First-principles data

Y7C2NI12 in P-1, no. 2; r²SCAN+rVV10; valence-band separation Ev1 − Ev2 0.00 eV
cesium copper zinc chloride (CsCuZn2Cl6) in C2/c, no. 15; r²SCAN+rVV10; valence-band separation Ev1 − Ev2 0.00 eV
CsRbGeSe3 in C2/m, no. 12; r²SCAN+rVV10; valence-band separation Ev1 − Ev2 0.00 eV
PSF3 in P21/c, no. 14; r²SCAN+rVV10; valence-band separation Ev1 − Ev2 0.00 eV
sodium niobium molybdenum sulfide (Na2Nb2MoS6) in R32, no. 155; r2SCAN; valence-band separation Ev1 − Ev2 0.12 eV
BaAg2SiTe2S2 in Fmm2, no. 42; r²SCAN+rVV10; valence-band separation Ev1 − Ev2 0.79 eV
Sn2B2O5 in P1, no. 1; r2SCAN; valence-band separation Ev1 − Ev2 0.12 eV
minrecordite (CaZn(CO3)2); r2SCAN; valence-band separation Ev1 − Ev2 0.17 eV
barium scandium fluoride (BaSc2F8) in C2, no. 5; r2SCAN; valence-band separation Ev1 − Ev2 0.14 eV
Rb3PO3S in R3c, no. 161; r2SCAN; valence-band separation Ev1 − Ev2 0.00 eV
C14H10O5 in C2/c, no. 15; r²SCAN+rVV10; valence-band separation Ev1 − Ev2 0.00 eV
lead cadmium oxide (PbCd2O4) in Pbam, no. 55; r2SCAN; valence-band separation Ev1 − Ev2 0.00 eV
K2LiIrH6 in P-3m1; r2SCAN; valence-band separation Ev1 − Ev2 0.00 eV
NaZnAsO4·2H2O in P-1, no. 2; r2SCAN; valence-band separation Ev1 − Ev2 0.00 eV
trirutile ZnTa2O6; r2SCAN; valence-band separation Ev1 − Ev2 0.20 eV
ordered Rb0.75K0.25Br in Pm-3m, no. 221; r²SCAN+rVV10; valence-band separation Ev1 − Ev2 0.00 eV